Compound & Space group & System & Functional & Remark & Result & experiment \\
\hline
InBiSb₄Se₆Te₃ & - & 2D form & HSE06 hybrid DFT & doubtful & electron affinity (EA) 4.63 eV & - \\
YNbO₄ (yttrium niobate) & P2₁ & (100) face, 15.6 Å film & DFT (PBE) & - & calculated smallest valence-to-conduction band gap at the same k-point 2.978 eV & bulk YNbO4 (C2/c): optical gap 4.3 eV (luminescence excitation spectrum) \\
PdNiSi₂(100) slab & Pmn2₁ & 5.1 Å film & DFT (PBE) & - & density of electronic states g(E) within roughly 0.2 eV on either side of the Fermi level 0.375 states/eV per atom & - \\
VCr₂AlO₆ & R3 & Si replacing Al, 1 in 4 & DFT (PBE) & not the ground state & total spin magnetic moment of the cell 33 μB; maximum local spin moment 2.480 μB & - \\
ZrSe & P6₃/mmc & Hf replacing Zr, 1 in 18 & MACE-MPA-0 (machine-learned potential) & - & energy of substitution 0.42 eV & - \\
Zn3HgS4 & P-43m & - & DFT (PBEsol) & - & calculated band gap 1.25 eV & - \\
Mo₃B₂ & P4/mbm & neutral H interstitial, 30-atom cell & r2SCAN meta-GGA & - & maximum host-atom displacement 0.079 angstrom & - \\
GeAsSe & - & In replacing Ge (site 2 of 2) in a sheet, 1 in 8 & DFT (PBEsol) & - & valence band maximum below the vacuum level 5.60 eV & - \\
Al2O3 & R-3 & (11-20) surface, 4.8 Å film & DFT-LDA & doubtful: it includes the strain energy of another functional's geometry & surface energy 2.08 J m⁻² & Al2O3 (phase not stated): mean surface energy 0.905 J/m² (face) \\
CaLa₅(010) slab & C2/m & 5.6 Å film & DFT (PBE) & - & mean nearest-neighbour distance 3.581 angstrom; film thickness t from the outermost nuclear positions 3.952 angstrom; shortest nearest-neighbor distance 3.440 angstrom & - \\
Hf₂TiMoC₄ & C2/m & - & PET-OMat-S (machine-learned potential) & - & bulk elastic modulus 261 GPa & - \\
NbSnS2 & P63/mmc & neutral Sn-on-Nb antisite, 32-atom cell, from the pure elements & DFT (PBE) & - & formation energy E_f 5.07 eV & - \\
ordered Hf₀.₅Zr₀.₅MoW & Imm2 & - & DFT (PBE) & - & atomic volume 18.4 A^3/atom & - \\
AlBN2 & P3m1 & Ge substituting for B, under -1% of biaxial strain in the (0001) plane, 1 in 9 & DFT (PBE) & - & calculated largest energy gap near the Fermi level 2.532 eV; calculated energy gap between occupied and unoccupied states 0.000 eV & - \\
GaB₂N₂As & Cm & - & DFT-LDA & doubtful: the gap is so narrow that the bands may be crossed or inverted & calculated band gap 0.14 eV & - \\
ordered In₀.₂Al₀.₈P₀.₅Sb₀.₅ & Cm & - & DFT (PBE) & - & atomic volume 26.2 A^3/atom & - \\